| Crystal | Symmetry | Theory | Mass that the first step gives off as Br [%] |
|---|---|---|---|
| Sr5SnBr6 | C2/m | r2SCAN+rVV10 | 46.3 |